Simulation summary

second transition state in the aqueous oxidation of the Si-As bond of SiH2(OH)-AsH2 (a cluster model of arsenic-doped silicon) by H2O2 with HCl, 3 further explicit waters, etchant at 1 mol/L, its parts already together, multistep oxidation; at this point: H transfer by ωB97M-V/SMD//B3LYP-D4 → Wiberg bond index of the Si–As bond to the leaving group 0.95, IAO net charge q(Si) of the central atom 0.90 e, charge of the departing As atom in the intrinsic atomic orbital basis -0.09 e